Computed values

Q: What does rev-vdW-DF2 give for an ordered monolayer of the sulfonic acid C6H6O3S (R-SO3H → RSO3* + H*, R = phenyl, H* on a surface anion) on bare (10-10)-oriented GaN surface (remark: this kind of calculation missed its lab check)?
A: The molecular areal density of lowest energy per molecule (candidates 2.43, 3.04 and 4.06) is 3.04 molecules/nm².

Task: estimate the BEEF-vdW on rev-vdW-DF2 geometries result for an ordered monolayer of the alkyne C10H18 (R-C≡CH → RCC* + ½ H2, R = octyl) on bare Ta(110) (remark: this kind of calculation missed its lab check).
Answer: molecular areal density of lowest energy per molecule (candidates 3.72, 4.35 and 5.21) 4.35 molecules/nm²

Q: What does rev-vdW-DF2 give for an ordered monolayer of the carboxylic acid C5H10O2 (R-COOH → RCOO* + H*, R = butyl, H* on a surface anion) on bare tetragonal SrTiO3(001), TiO2-ended (remark: this kind of calculation missed its lab check)?
A: The surface density that minimises the energy per molecule, of the two values 3.3 and 4.95 is 3.30 molecules/nm².

Task: estimate the BEEF-vdW on rev-vdW-DF2 geometries result for an ordered monolayer of the aminosilane C14H16F17NSi (O-H* + R-SiMe2(NMe2) → O-SiMe2R* + HNMe2, R = 1H,1H,2H,2H-perfluorodecyl) on hydroxylated wurtzite ZnO(0001), with 5.6 bridging OH per nm² (remark: this kind of calculation missed its lab check; the polar slab has an unscreened field).
Answer: surface density that minimises the energy per molecule, of the two values 2.22 and 2.77 2.77 molecules/nm²

Q: What does rev-vdW-DF2 give for an ordered monolayer of the aminosilane C15H33NSi (O-H* + R-SiMe2(NMe2) → O-SiMe2R* + HNMe2, R = undec-10-enyl) on hydroxylated α-Al2O3(0001), with 15.3 bridging OH per nm² (remark: this kind of calculation missed its lab check)?
A: The molecular areal density of lowest energy per molecule (candidates 2.04, 2.56 and 3.41) is 2.04 molecules/nm².

Q: What does rev-vdW-DF2 give for an ordered monolayer of the phosphonic acid C12H27O3P (R-PO(OH)2 → RPO3H* + H*, R = dodecyl, H* on a surface anion) on bare rutile GeO2(110) (remark: this kind of calculation missed its lab check; sensitive to the slab's thickness; at one density or more, not every molecule is bonded to the surface; at one density or more, a proton has passed between the heads, so the equation gives their average form)?
A: The molecular areal density of lowest energy per molecule (candidates 2.8, 3.74 and 4.2) is 2.80 molecules/nm².

Task: estimate the r2SCAN+rVV10 on rev-vdW-DF2 geometries result for an ordered monolayer of the phosphonic acid C12H27O3P (R-PO(OH)2 → RPO3H* + ½ H2, R = dodecyl) on bare Pt(111) surface (remark: this kind of calculation missed its lab check; at one density or more, includes a rearrangement of the surface).
Answer: molecular areal density of lowest energy per molecule (candidates 3.75, 4.28 and 5) 3.75 molecules/nm²

Q: What does optB88-vdW on rev-vdW-DF2 geometries give for an ordered monolayer of the sulfonic acid C6H6O3S (R-SO3H → RSO3* + ½ H2, R = phenyl) on bare Ag(111) surface (remark: this kind of calculation missed its lab check)?
A: The molecular areal density of lowest energy per molecule (candidates 3.47, 3.97 and 4.63) is 4.63 molecules/nm².

Q: What does BEEF-vdW on rev-vdW-DF2 geometries give for an ordered monolayer of C6H6O (R-OH → RO* + H*, R = phenyl, H* on a surface anion) on bare (110)-oriented RuO2 surface (remark: this kind of calculation missed its lab check; r2SCAN+rVV10's magnetism here may be an artefact; at one density or more, without spin, though the layer may be magnetic)?
A: The molecular areal density of lowest energy per molecule (candidates 2.55, 3.4 and 5.1) is 2.55 molecules/nm².

Task: estimate the rev-vdW-DF2 result for an ordered monolayer of the sulfonic acid C6H6O3S (R-SO3H → RSO3* + ½ H2, R = phenyl) on bare Ni(111) surface (remark: this kind of calculation missed its lab check).
Answer: molecular areal density of lowest energy per molecule (candidates 3.21, 3.85 and 4.81) 3.21 molecules/nm²

Q: What does optB88-vdW on rev-vdW-DF2 geometries give for an ordered monolayer of the carboxylic acid C19H38O2 (R-COOH → RCOO* + ½ H2, R = octadecyl) on bare β-Mo2N(001) (remark: this kind of calculation missed its lab check; r2SCAN+rVV10's magnetism here may be an artefact)?
A: The surface density that minimises the energy per molecule, of the two values 3.69 and 5.54 is 5.54 molecules/nm².

Q: What does BEEF-vdW on rev-vdW-DF2 geometries give for an ordered monolayer of the phosphonic acid C6H2F5O3P (R-PO(OH)2 → RPO3H* + H*, R = pentafluorophenyl, H* on a surface anion) on clean monoclinic WO3(001) (remark: this kind of calculation missed its lab check; at one density or more, protons moved, so the layer isn't quite the equation's product)?
A: The surface density that minimises the energy per molecule, of the two values 1.84 and 3.69 is 1.84 molecules/nm².

Q: What does r2SCAN+rVV10 on rev-vdW-DF2 geometries give for an ordered monolayer of the phosphonic acid C6H7O3P (R-PO(OH)2 → RPO3* + H2, R = phenyl) on bare Rh(111) (remark: this kind of calculation missed its lab check)?
A: The molecular areal density of lowest energy per molecule (candidates 3.22, 4.02 and 4.6) is 4.02 molecules/nm².

Task: estimate the rev-vdW-DF2 result for an ordered monolayer of the carboxylic acid C19H38O2 (R-COOH → RCOO* + ½ H2, R = octadecyl) on bare (100)-oriented ZrN surface (remark: this kind of calculation missed its lab check).
Answer: molecular areal density of lowest energy per molecule (candidates 3.18, 3.82 and 4.77) 3.82 molecules/nm²

Task: estimate the BEEF-vdW on rev-vdW-DF2 geometries result for an ordered monolayer of the phosphonic acid C12H27O3P (R-PO(OH)2 → RPO3H* + ½ H2, R = dodecyl) on bare CoSi2(111), ending in a Si-Co-Si trilayer (remark: this kind of calculation missed its lab check; at one density or more, a proton has passed between the heads, so the equation gives their average form; at one density or more, includes a rearrangement of the surface).
Answer: surface density that minimises the energy per molecule, of the two values 3.28 and 4.1 4.10 molecules/nm²

Task: estimate the optB88-vdW on rev-vdW-DF2 geometries result for an ordered monolayer of the alcohol C18H38O (R-OH → RO* + ½ H2, R = octadecyl) on bare (100)-oriented TiN surface (remark: this kind of calculation missed its lab check).
Answer: molecular areal density of lowest energy per molecule (candidates 3.2, 3.74 and 4.48) 4.48 molecules/nm²